Compound & Space group & Case & Theory & Result \\
\hline
Y2CoIrAl & Imm2 & - & DFT (r2SCAN) & mean atomic volume 19.6 Å³ per atom \\
MnPuO4(OH)2 & Cm, no. 8 & - & r2SCAN+U & magnetization M 0.50 μB/atom \\
La2YNpO8 & P2/m, no. 10 & - & DFT (r2SCAN) & shortest Np–O bond length 2.02 Å; shortest Y–O bond length 2.27 Å; shortest La–O bond length 2.34 Å \\
AgCoCrF6 & P-31c, no. 163 & - & r2SCAN+U & shear modulus G 17.6 GPa; Young's modulus 47.8 GPa; Poisson's ratio 0.36; calculated density 4.46 g/cm³; incompressibility K 50.2 GPa; universal anisotropy 1.0 \\
VCl3·6H2O & P2_1/c, no. 14 & - & r2SCAN+U+rVV10 & calculated E_g^dir 1.86 eV \\
YMg5Rh & Cmcm, no. 63 & - & DFT (r2SCAN) & plasma frequency 4.01 eV; √⟨v_F²⟩ 5.83 ×10⁵ m/s; bulk resistivity × electron mean free path 19.2 ×10⁻¹⁶ Ω m²; smallest principal plasma frequency 3.14 eV; largest intraband plasma frequency 5.24 eV; best-axis ρλ 12.5 ×10⁻¹⁶ Ω m² \\
Sr2ZnTeS5 & Cmc2_1, no. 36 & - & hybrid DFT (HSE06) & calculated E_g^dir 1.47 eV; calculated E_g^SOC 0.98 eV; calculated SOC-corrected minimum direct gap 1.41 eV \\
Na3MnPu3S8 & R-3m, no. 166 & - & DFT (r2SCAN) & shortest Mn–S bond length 2.54 Å; shortest Pu–S bond length 2.75 Å; shortest Na–S bond length 2.88 Å \\
La6MgGe2Se14 & P3 & - & r2SCAN+rVV10 & elastic stiffness constant C11 93.6 GPa; elastic stiffness constant C12 34.7 GPa; elastic stiffness constant C13 42.3 GPa; elastic stiffness constant C33 89.5 GPa; elastic stiffness constant C44 33.9 GPa; elastic stiffness constant C14 -1.4 GPa \\
HfNi9Ge2 & P4/mmm & - & DFT (r2SCAN) & shortest Ni–Ge bond length 2.48 Å; closest Ni–Ni contact distance 2.48 Å; shortest Hf–Ni bond length 2.55 Å \\
Rb2NaCoH6 & Fm-3m & - & DFT (r2SCAN) & mean Bader charge on rubidium atoms 0.77 e; mean Bader charge on sodium atoms 0.86 e; mean Bader charge on cobalt atoms 0.54 e; mean Bader charge on hydrogen atoms -0.49 e \\
YCuSi2 & P2_1/m, no. 11 & - & DFT (r2SCAN) & average Bader volume of Y 15.2 Å^3; average Bader volume of Cu 14.7 Å^3; average Bader volume of Si 18.7 Å^3 \\
AuIr2Te4 & Fd-3m, no. 227 & 193Ir Mössbauer spectrum & r2SCAN+rVV10 & iridium isomer shift referenced to metallic iridium -0.34 mm/s \\
La4AuTe3 & Cmmm & - & r2SCAN+rVV10 & plasma frequency 2.35 eV; √⟨v_F²⟩ 3.16 ×10⁵ m/s; bulk resistivity × electron mean free path 31.3 ×10⁻¹⁶ Ω m²; smallest principal plasma frequency 1.76 eV; largest intraband plasma frequency 2.91 eV; best-axis ρλ 21.4 ×10⁻¹⁶ Ω m² \\
CuSn2 & Fm-3m & - & DFT (r2SCAN) & incompressibility 72 GPa \\
Ti2CoGa2 & I4_1/amd, no. 141 & - & DFT (r2SCAN) & L* 78; a* value 2; colour coordinate b* 1; chroma C* 2 \\